monoclinic ZrO$_2$ in P2$_1$/c, no. 14, Sc atom occupying a Zr lattice site complexed with a Ta atom occupying a Zr lattice site (ScZr–TaZr), -1 charge state, S = 1/2, symmetry close to C1; hybrid DFT (HSE06); sum of O atomic spin populations: 0.24 electrons; sum of Sc atomic spin populations: 0.00 electrons; sum of Ta atomic spin populations: 0.66 electrons; sum of Zr atomic spin populations: 0.10 electrons
cubic Y$_2$O$_3$ in Ia$\bar{3}$, no. 206, Zr atom occupying an Y lattice site (ZrY), q = 0, S = 1/2, 6-fold coordinated Y site with a mean O–Y distance of 2.28 Å, approximate C3 symmetry; r2SCAN on HSE06 geometries; sum of O atomic spin populations: 0.36 electrons; sum of Y atomic spin populations: 0.19 electrons; sum of Zr atomic spin populations: 0.45 electrons